Calculations on Ta₂In₂C (space group R-3m) with RPA@r2SCAN yield a formation energy of -0.38 eV per atom.
With PET-OMat-S (machine-learned potential), we obtain for Sc₂N (space group P6₃mc) a formation energy of -1.30 eV per atom.
With PBEsol, we obtain for Bi₂TeO₆ (space group Aea2) a formation energy of -1.27 eV per atom.
With r2SCAN, we obtain for Ag₂Pd₃Sn (space group C2/m) a formation energy of -0.31 eV per atom.